DFT results

NdGa2 (10-12)/LiF (100) stack by r²SCAN+rVV10 with HSE06 band edges (remark: this method failed a lab check: a barrier's change between two metals on one substrate; 4f levels left out) → Ec − EF at the interface 4.45 eV, EF − Ev at the interface 7.40 eV
CsAgO (100)/InP (110) stack by r²SCAN+rVV10 with HSE06 band edges → hole barrier from CsAgO into InP -0.648 eV, electron barrier from InP into CsAgO 0.703 eV